DFT results

With r2SCAN, we obtain for monoclinic Rb₃AmO₄ (P2/c, #13) a Bader partial charge averaged over Rb sites of 0.83 e, a Bader partial charge averaged over Am sites of 2.35 e and a Bader partial charge averaged over O sites of -1.21 e.
Calculations on Na3Cu2US6 (C2/m) with r2SCAN yield an average volume per atom of 20.1 Å³ per atom.
With r2SCAN, we obtain for orthorhombic Tb₄Ni₁₃C₄ (Cmmm, #65) a formation enthalpy of -0.35 eV per atom.
Calculations on CsRbAuAs (P21/m) with r2SCAN+rVV10 yield a Cs 5p electron count per atom (filled states) of 6.0, a barycentre of the filled part of the Cs 5p band referenced to the valence band edge E_v of -9.89 eV, a Rb 4p electron count per atom (filled states) of 6.0, a barycentre of the filled part of the Rb 4p band referenced to the valence band edge E_v of -12.39 eV, an Au 5d electron count per atom (filled states) of 9.7 and a barycentre of the filled part of the Au 5d band referenced to the valence band edge E_v of -3.89 eV.
Calculations on PbGaTaO5 (C2/c) with r2SCAN yield a mean Bader atomic volume of lead of 21.2 Å^3, a mean Bader atomic volume of gallium of 8.9 Å^3, a mean Bader atomic volume of tantalum of 8.9 Å^3 and a mean Bader atomic volume of oxygen of 14.4 Å^3.
With r2SCAN+SOC, we obtain for monoclinic ordered BiIn₀.₅Ga₀.₅O₃ (P2₁/c, #14) a hole-band spin splitting of 0.00 meV, a valence-band spin-splitting coefficient α of 0.00 eV Å, a magnitude of the conduction-band spin splitting of 0.00 meV and a linear spin-splitting coefficient of the conduction band of 0.00 eV Å.
Calculations on triclinic LiCaP₃O₉ (P-1, #2) with r2SCAN yield a Bader partial charge averaged over Li sites of 0.92 e, a Bader partial charge averaged over Ca sites of 1.69 e, a Bader partial charge averaged over P sites of 3.88 e and a Bader partial charge averaged over O sites of -1.58 e.
With r2SCAN, we obtain for Sc4PtGeO (Cmcm) a bare plasma frequency ω_pl of 1.31 eV, a Fermi velocity v_F (rms) of 2.07 ×10⁵ m/s, a figure of merit ρ_0λ of 67.9 ×10⁻¹⁶ Ω m², a lowest plasma frequency ω_p of 0.76 eV, a maximum Drude plasma frequency of 1.54 eV and a resistivity–mean free path product along the best axis of 51.1 ×10⁻¹⁶ Ω m².
With r2SCAN, we obtain for Y3RuB7 (Cmcm) an optical absorption per unit volume of a small spherical particle in water between 400 and 700 nm of 11 μm²/μm³ and an optical absorption per unit volume of a small spherical particle in water between 700 and 1350 nm of 4.8 μm²/μm³.
Calculations on orthorhombic bismuth oxyfluoride (Pnma, #62) with r2SCAN yield a size of the O NMR quadrupolar coupling C_Q of 2.85 MHz, a highest pure quadrupole resonance frequency of oxygen of 0.854 MHz, a F-site V_zz of -3.39 ×10²¹ V/m² and a η_Q(F) of 0.81.
With r2SCAN, we obtain for rhombohedral Sr₃Rh₂O₉ (R-3c, #167) an average spin moment per Rh atom including induced moments of 2.63 μB.
With r2SCAN+rVV10, we obtain for monoclinic BaIn₂As₂ (P2₁/m, #11) an average electron effective mass of 0.20 m_0.
Calculations on NaLiCO3 (P-62m) with HSE06 yield a calculated direct gap E_g^dir of 6.32 eV and a bandgap calculated with spin–orbit coupling (SOC) of 6.32 eV.
Calculations on MnNi14Ir (Amm2) with r2SCAN yield a N(E_F) including spin-orbit coupling of 1.07 per eV per atom and a cohesive energy including spin-orbit coupling of 4.62 eV per atom.
Calculations on ScAu2Zn (Fm-3m) with r2SCAN yield an average volume per atom of 17.4 Å³ per atom.
With r2SCAN, we obtain for trigonal holmium trihydride (P-3c1, #165) a reflectance at 450 nm of 29 %, a reflectance at 550 nm of 26 %, a reflectance at 633 nm of 25 % and a reflectance at 650 nm of 24 %.
With r2SCAN, we obtain for hexagonal LiTl₃Mo₂O₈ (P6₃mc, #186) a B_0 of 36 GPa.
Calculations on Ba3MgFe2O9 (P-3m1) with r2SCAN+U yield a B_0 of 122 GPa.
With r2SCAN, we obtain for Fe2CoRuP2 (Pmc21) a magnetic moment at the Co site of 0.63 μB and a magnetic moment at the Ru site of 0.25 μB.
With r2SCAN, we obtain for ZnIn5Ga4 (C2/m) a mean Bader atomic volume of zinc of 16.4 Å^3, a mean Bader atomic volume of indium of 25.3 Å^3 and a mean Bader atomic volume of gallium of 19.7 Å^3.
Calculations on monoclinic Tl₂MnUCl₈ (P2/m, #10) with r2SCAN+U+rVV10 yield a valence band effective density of states N_v at 300 K of 4.4e+20 cm⁻³, a separation of the two highest valence bands in the VBM spin channel of 0.06 eV and an E_VBM − E_VBM(opposite spin) of 1.00 eV.
With r2SCAN, we obtain for rhombohedral LaPd₄In₃ (R-3m, #166) an average volume per atom of 20.2 Å³ per atom.
Calculations on hexagonal Hf₃Co₂NiGa₃ (P-62m, #189) with r2SCAN yield a G-modulus of 83.1 GPa, a Young's modulus of elasticity of 213 GPa, a ν of 0.28, a calculated density of 11.3 g/cm³, a bulk modulus (K) of 160 GPa and an elastic anisotropy index Aᵁ of 1.0.
With r2SCAN, we obtain for rhombohedral La₆BiO₁₂ (R-3, #148) a bandgap calculated with spin–orbit coupling (SOC) of 0.00 eV.